Relaxed structures from a DFT study of an N vacancy near the interface of SiO2 on the polar faces of GaN

They can include metastable forms and reference structures, such as a clean host or a free molecule. Learned potentials proposed many of the starting structures, and made any amorphous part.

A reaction's end (Ga79H8N74O73Si33, charge +1), relaxed in HSE06:
267
Lattice="11.4786 0 0 -0.4415 11.4701 0 0.483 -0.349 25.1699" pbc="T T T"
N 2.3 8.861 0.438
N 8.466 7.235 0.475
N 4.595 11.127 0.61
N 9.41 4.168 0.666
N 3.191 5.74 0.676
N 0.111 6.483 0.705
N 5.41 8.043 0.653
N 6.246 4.895 0.785
N 10.712 9.575 0.831
N 1.892 0.468 0.854
N 10.315 1.193 0.905
N 7.213 1.915 0.881
N 1.012 3.471 0.851
N 7.722 10.355 0.853
N 4.088 2.722 0.951
Ga 8.066 5.448 1.141
Ga 10.26 7.749 1.242
Ga 4.066 9.364 1.208
Ga 4.946 6.252 1.27
Ga 1.866 7.077 1.25
Ga 7.197 8.552 1.315
Ga 1.029 10.1 1.319
Ga 6.759 0.109 1.391
Ga 3.712 0.882 1.362
Ga 8.985 2.436 1.431
Ga 5.865 3.135 1.443
Ga 2.757 4.008 1.428
Ga 11.131 4.744 1.356
Ga 0.563 1.707 1.499
Ga 9.456 10.896 1.495
N 8.128 5.508 3.146
N 4.933 6.288 3.217
N 1.894 7.054 3.242
N 10.256 7.785 3.24
N 4.087 9.328 3.219
N 3.683 0.908 3.342
N 11.15 4.728 3.317
N 7.182 8.53 3.278
N 1.022 10.081 3.283
N 6.751 0.134 3.353
N 0.581 1.682 3.42
N 8.95 2.445 3.384
N 5.868 3.195 3.402
N 2.766 3.986 3.363
Ga 6.323 5.017 3.437
N 9.412 10.849 3.419
Ga 9.38 4.242 3.946
Ga 3.203 5.776 3.935
Ga 0.12 6.528 3.9
Ga 8.524 7.265 3.921
Ga 5.394 8.059 3.911
Ga 2.343 8.823 3.929
Ga 10.743 9.55 3.948
Ga 1.913 0.386 3.971
Ga 10.287 1.172 4.025
Ga 7.196 1.913 4.018
Ga 4.08 2.698 4.012
Ga 0.998 3.476 3.995
Ga 7.631 10.318 3.974
Ga 4.542 11.089 3.965
H 6.673 6.41 4.808
H 6.511 5.799 5.259
N 1.902 0.387 5.922
N 7.154 1.955 5.95
N 0.993 3.461 5.926
N 9.348 4.246 5.905
N 3.238 5.755 5.889
N 0.125 6.518 5.875
N 8.493 7.235 5.91
N 5.411 8.001 5.908
N 2.348 8.825 5.892
N 10.741 9.55 5.901
N 7.621 10.315 5.929
N 4.546 11.082 5.926
N 10.278 1.161 5.969
N 4.106 2.722 5.957
Ga 8.931 2.445 6.544
Ga 11.149 4.73 6.535
Ga 1.899 7.041 6.51
Ga 10.27 7.786 6.547
Ga 9.407 10.813 6.549
Ga 6.746 0.145 6.573
Ga 3.665 0.905 6.561
Ga 0.591 1.668 6.57
Ga 5.884 3.34 6.588
Ga 2.746 3.985 6.565
Ga 7.179 8.535 6.582
Ga 4.106 9.306 6.584
Ga 1.014 10.084 6.578
Ga 8.095 5.481 6.696
Ga 4.923 6.263 6.681
N 1.926 7.037 8.435
N 6.762 0.138 8.524
N 3.643 0.901 8.507
N 0.603 1.663 8.522
N 8.919 2.451 8.467
N 5.842 3.232 8.534
N 2.713 4.007 8.502
N 11.133 4.709 8.473
N 10.258 7.792 8.495
N 7.193 8.548 8.541
N 9.431 10.802 8.494
N 8.031 5.502 8.614
N 4.978 6.268 8.599
N 4.127 9.31 8.551
N 1.015 10.086 8.55
Ga 10.266 1.164 9.018
Ga 0.153 6.514 9.01
Ga 7.162 1.943 9.143
Ga 4.045 2.724 9.076
Ga 2.331 8.791 9.15
Ga 4.543 11.131 9.133
Ga 1.906 0.392 9.232
Ga 0.97 3.45 9.196
Ga 9.382 4.2 9.162
Ga 3.188 5.76 9.216
Ga 8.513 7.294 9.23
Ga 5.46 8.037 9.24
Ga 10.747 9.54 9.215
Ga 7.671 10.34 9.171
Ga 6.256 4.971 9.297
N 10.228 1.179 10.89
N 0.218 6.515 10.871
N 3.983 2.758 10.957
N 7.122 1.953 11.086
N 9.355 4.2 11.086
N 3.216 5.76 11.128
N 2.371 8.796 11.092
N 7.739 10.364 11.114
N 4.531 11.149 11.11
N 0.89 3.423 11.21
N 8.507 7.269 11.193
N 5.479 8.054 11.243
N 10.789 9.482 11.25
N 1.927 0.404 11.28
N 6.213 4.952 11.286
Ga 4.121 9.343 11.492
Ga 11.103 4.84 11.62
Ga 6.798 0.156 11.704
Ga 3.744 1.046 11.743
Ga 0.428 1.564 11.71
Ga 8.919 2.407 11.674
Ga 5.715 3.11 11.746
Ga 10.349 7.59 11.687
Ga 9.536 10.905 11.681
Ga 2.706 3.987 11.806
Ga 8.02 5.447 11.794
Ga 1.884 7.002 11.797
Ga 7.268 8.622 11.902
Ga 1.093 10.034 11.923
Ga 4.906 6.267 11.985
O 10.624 6.049 13.06
O 10.966 0.34 13.174
O 4.879 2.052 13.212
H 2.702 3.907 13.333
H 1.651 6.953 13.308
O 6.649 -0.165 13.441
O 8.949 1.991 13.431
O 8.194 5.298 13.576
O 7.407 8.948 13.686
O 1.494 9.778 13.66
O 4.784 6.39 13.8
Si 9.834 0.932 14.254
Si 9.612 5.578 14.26
Si 7.08 10.366 14.406
O 8.51 11.123 14.731
Si 4.958 2.425 14.82
O 6.058 3.634 14.885
O 3.138 8.067 14.93
O 10.163 4.251 14.966
Si 2.387 9.496 14.956
O 3.562 10.624 14.97
Si 3.918 6.669 15.136
O 3.508 2.911 15.334
O 2.812 5.476 15.318
O 9.623 6.825 15.287
O 10.591 1.68 15.464
O 5.426 1.196 15.739
O 0.986 3.49 15.702
O 6.117 10.253 15.714
Si 10.899 3.201 15.945
Si 2.494 4.018 15.939
O 7.367 5.841 16.037
Si 4.746 11.078 15.984
Si 6.776 4.315 16.174
O 1.524 9.59 16.302
Si 8.516 6.941 16.447
O 4.775 6.775 16.546
O 7.906 3.301 16.711
O 8.189 8.516 16.67
O 10.493 9.869 16.855
O 5.624 4.441 17.308
O 10.347 3.341 17.476
O 2.637 4.114 17.52
Si 0.485 9.597 17.508
Si 9.02 9.648 17.495
O 4.246 10.807 17.495
O 8.108 10.969 17.689
Si 5.269 5.93 17.861
O 9.113 6.46 17.87
Si 8.819 3.2 18.054
O 0.532 8.17 18.294
O 0.892 10.797 18.534
O 6.601 6.423 18.691
O 8.567 1.817 18.828
Si 2.751 4.865 18.924
O 4.067 5.814 18.929
Si 4.882 -0.18 19.026
Si 8.009 0.315 18.996
O 9.386 9.204 19.014
O 8.359 4.357 19.101
Si 8.132 5.963 19.061
O 6.422 0.268 19.161
O 1.461 5.8 19.2
O 3.996 1.155 19.288
Si 0.993 7.299 19.581
O 2.902 3.655 19.962
O 4.025 10.046 20.007
Si 1.19 -0.137 20.06
O 2.266 8.042 20.24
O 1.648 1.398 20.285
Si 3.125 2.098 20.283
O 8.153 11.084 20.342
Si 9.436 10.112 20.359
O 8.597 6.623 20.452
O 10.696 11.108 20.499
O 11.233 7.138 20.637
Si 2.865 9.374 20.93
O 1.678 10.461 21.048
Si 9.771 7.372 21.273
O 9.482 8.954 21.472
O 3.954 2.196 21.669
O 5.37 0.055 22.328
O 3.232 8.936 22.463
Si 4.829 1.479 22.793
O 9.657 6.769 22.805
O 5.724 8.975 23.374
O 4.933 4.497 23.499
O 11.056 4.601 23.508
O 2.327 5.056 23.51
O 1.12 7.653 23.526
O 6.031 2.247 23.58
O 9.796 2.22 23.581
O 6.979 6.573 23.641
O 8.366 4.405 23.672
O 7.791 -0.229 23.837
O 1.131 1.197 23.755
O 4.28 6.923 23.788
Si 2.285 8.708 23.771
O 8.291 8.66 23.815
O 9.914 10.649 23.847
Ga 5.609 10.709 23.768
O 3.708 1.02 23.944
Ga 6.603 3.998 23.931
Ga 0.763 5.899 23.899
Si 8.529 7.083 23.909
O 1.638 10.203 23.884
Si 9.812 3.752 24.015
Si 3.767 5.397 24.049
Si 5.741 7.578 24.049
Ga 10.865 0.889 24.091
Si 2.32 0.278 24.262
Si 8.446 10.18 24.253
H 7.685 1.503 25.027
H 1.501 3.058 24.999
H 11.141 9.352 24.987
H 4.617 2.373 25.104

A reaction's end (Ga79H8N74O73Si33, charge +1), relaxed in HSE06:
267
Lattice="11.4786 0 0 -0.4415 11.4701 0 0.483 -0.349 25.1699" pbc="T T T"
N 2.324 8.864 0.446
N 8.484 7.246 0.481
N 4.608 11.131 0.627
N 9.42 4.186 0.671
N 3.242 5.746 0.723
N 0.138 6.496 0.71
N 5.426 8.026 0.698
N 1.036 3.478 0.849
N 6.274 4.899 0.757
N 10.729 9.59 0.822
N 1.908 0.477 0.858
N 10.326 1.207 0.906
N 7.208 1.944 0.917
N 7.731 10.371 0.857
N 4.133 2.735 0.985
Ga 8.066 5.461 1.173
Ga 10.28 7.761 1.231
Ga 4.088 9.363 1.223
Ga 11.15 4.753 1.342
Ga 1.897 7.079 1.256
Ga 7.213 8.565 1.318
Ga 1.049 10.105 1.312
Ga 6.77 0.13 1.396
Ga 3.732 0.896 1.361
Ga 8.993 2.45 1.426
Ga 2.781 4.008 1.436
Ga 5.012 6.222 1.356
Ga 0.576 1.716 1.494
Ga 5.897 3.204 1.528
Ga 9.469 10.907 1.489
N 8.159 5.542 3.149
N 1.919 7.057 3.246
N 10.282 7.805 3.226
N 4.107 9.322 3.236
N 3.691 0.906 3.344
N 11.178 4.737 3.305
N 5.009 6.259 3.326
N 7.194 8.551 3.28
N 1.039 10.084 3.278
N 6.756 0.148 3.363
N 0.587 1.687 3.419
N 8.954 2.457 3.387
N 2.78 3.987 3.373
N 9.422 10.86 3.416
N 5.885 3.242 3.475
Ga 6.427 5.052 3.788
Ga 9.411 4.256 3.921
Ga 3.221 5.776 3.944
Ga 0.135 6.538 3.885
Ga 8.543 7.298 3.897
Ga 5.425 8.053 3.928
Ga 2.356 8.826 3.93
Ga 10.758 9.564 3.936
Ga 1.916 0.388 3.961
Ga 10.291 1.183 4.018
Ga 7.197 1.926 4.016
Ga 4.086 2.693 4.007
Ga 1.01 3.48 3.989
Ga 7.64 10.333 3.967
Ga 4.549 11.088 3.965
H 6.953 5.294 5.391
N 1.866 0.372 5.916
N 0.984 3.452 5.922
N 9.396 4.239 5.882
N 3.161 5.758 5.892
N 0.105 6.529 5.864
N 8.534 7.335 5.87
N 5.421 7.98 5.915
N 2.344 8.827 5.897
N 10.745 9.577 5.892
N 7.613 10.329 5.926
N 4.537 11.074 5.933
N 10.257 1.17 5.966
N 7.131 1.965 5.961
N 4.011 2.646 5.956
Ga 8.922 2.463 6.539
Ga 11.165 4.732 6.524
H 5.537 4.761 6.471
Ga 8.206 5.575 6.539
Ga 1.86 7.051 6.506
Ga 10.287 7.825 6.533
Ga 9.4 10.823 6.543
Ga 6.74 0.129 6.577
Ga 3.608 0.849 6.567
Ga 0.572 1.666 6.565
Ga 2.718 3.979 6.57
Ga 7.178 8.547 6.575
Ga 4.102 9.299 6.585
Ga 1.004 10.081 6.58
Ga 5.726 3.085 6.665
Ga 4.81 6.306 6.681
N 1.905 7.037 8.434
N 6.743 0.128 8.528
N 3.616 0.885 8.515
N 0.585 1.658 8.519
N 8.895 2.445 8.46
N 2.692 4.001 8.508
N 11.114 4.71 8.463
N 7.98 5.497 8.471
N 10.238 7.791 8.483
N 7.172 8.548 8.532
N 9.415 10.8 8.49
N 5.809 3.186 8.568
N 4.943 6.279 8.596
N 4.109 9.306 8.553
N 0.995 10.079 8.554
Ga 10.249 1.163 9.013
Ga 0.132 6.514 9.001
Ga 3.995 2.704 9.107
Ga 9.342 4.212 9.109
Ga 4.523 11.123 9.14
Ga 1.879 0.382 9.242
Ga 7.156 1.922 9.162
Ga 0.941 3.447 9.195
Ga 6.226 4.967 9.244
Ga 3.16 5.758 9.223
Ga 8.483 7.276 9.185
Ga 5.442 8.036 9.24
Ga 2.312 8.787 9.152
Ga 10.726 9.535 9.214
Ga 7.658 10.332 9.169
N 10.206 1.176 10.884
N 0.198 6.513 10.859
N 3.948 2.751 10.977
N 9.32 4.206 11.039
N 7.104 1.945 11.095
N 3.189 5.753 11.134
N 2.351 8.791 11.095
N 7.72 10.359 11.11
N 4.51 11.143 11.117
N 0.859 3.419 11.207
N 6.191 4.946 11.244
N 8.479 7.255 11.154
N 5.459 8.05 11.242
N 1.904 0.398 11.285
N 10.765 9.476 11.25
Ga 4.099 9.337 11.499
Ga 11.069 4.838 11.593
Ga 6.779 0.148 11.708
Ga 0.403 1.559 11.714
Ga 8.903 2.412 11.66
Ga 5.693 3.107 11.737
Ga 10.319 7.582 11.666
Ga 9.515 10.902 11.676
Ga 3.722 1.036 11.762
Ga 2.671 3.984 11.819
Ga 7.992 5.441 11.771
Ga 1.857 6.998 11.8
Ga 7.251 8.614 11.889
Ga 1.072 10.027 11.927
Ga 4.888 6.259 11.97
O 10.588 6.042 13.033
O 10.958 0.346 13.165
O 4.868 2.045 13.213
H 2.656 3.898 13.344
H 1.612 6.95 13.308
O 6.636 -0.175 13.442
O 8.948 2.004 13.42
O 8.17 5.284 13.553
O 7.408 8.943 13.673
O 1.49 9.783 13.662
O 4.785 6.368 13.788
Si 9.825 0.94 14.244
Si 9.586 5.571 14.241
Si 7.077 10.358 14.4
O 8.505 11.125 14.712
Si 4.951 2.421 14.822
O 6.051 3.629 14.881
O 10.151 4.251 14.949
O 3.148 8.062 14.899
Si 2.391 9.489 14.951
O 3.565 10.618 14.966
Si 3.92 6.662 15.124
O 3.502 2.907 15.336
O 2.81 5.474 15.313
O 9.605 6.822 15.263
O 10.583 1.685 15.455
O 5.424 1.19 15.738
O 0.978 3.497 15.689
O 6.12 10.246 15.712
Si 10.891 3.207 15.933
Si 2.487 4.018 15.936
O 7.363 5.839 16.025
Si 4.748 11.072 15.982
Si 6.771 4.312 16.168
O 1.537 9.566 16.302
Si 8.512 6.939 16.436
O 4.776 6.774 16.534
O 7.902 3.301 16.703
O 8.195 8.517 16.66
O 10.506 9.859 16.849
O 5.621 4.441 17.302
O 10.343 3.35 17.465
O 2.625 4.115 17.517
Si 0.496 9.584 17.508
Si 9.031 9.644 17.489
O 4.248 10.8 17.492
O 8.125 10.97 17.678
Si 5.268 5.931 17.854
O 9.112 6.456 17.855
Si 8.817 3.203 18.046
O 0.537 8.158 18.295
O 0.906 10.786 18.53
O 6.602 6.426 18.679
O 8.571 1.818 18.817
Si 2.752 4.86 18.923
O 4.065 5.816 18.918
Si 4.893 -0.187 19.023
Si 8.022 0.313 18.986
O 9.394 9.201 19.008
O 6.435 0.256 19.147
O 8.356 4.359 19.093
Si 8.134 5.965 19.053
O 1.463 5.792 19.21
O 4.014 1.15 19.288
Si 1 7.293 19.587
O 2.917 3.647 19.956
O 4.039 10.039 20.004
Si 1.206 -0.146 20.058
O 2.277 8.036 20.236
O 1.665 1.389 20.282
Si 3.141 2.091 20.285
O 8.168 11.087 20.332
O 8.605 6.626 20.441
Si 9.446 10.111 20.353
O 10.71 11.102 20.492
O 11.239 7.14 20.641
Si 2.88 9.365 20.927
O 1.692 10.452 21.046
Si 9.774 7.373 21.273
O 9.484 8.955 21.467
O 3.966 2.193 21.671
O 5.365 0.054 22.349
O 3.26 8.924 22.454
Si 4.841 1.49 22.806
O 9.659 6.775 22.803
O 5.727 8.979 23.439
O 4.955 4.504 23.505
O 11.077 4.617 23.517
O 1.151 7.657 23.525
O 9.818 2.237 23.585
O 6.048 2.254 23.584
O 2.355 5.044 23.572
O 8.384 4.415 23.65
O 6.99 6.583 23.659
O 7.797 -0.216 23.844
O 1.146 1.19 23.751
O 4.288 6.927 23.82
Si 2.323 8.706 23.773
O 8.307 8.67 23.819
Ga 5.616 10.72 23.789
O 9.921 10.662 23.848
Ga 0.79 5.906 23.909
Si 8.54 7.092 23.917
O 1.69 10.208 23.884
O 3.722 1.051 23.967
Si 9.825 3.771 24.017
Ga 6.625 4.007 23.952
Ga 10.878 0.901 24.091
Si 3.801 5.395 24.091
Si 5.75 7.572 24.093
Si 2.341 0.286 24.267
Si 8.453 10.192 24.256
H 1.535 3.068 24.997
H 11.156 9.37 24.978
H 7.648 1.557 25.062
H 4.703 2.397 25.14
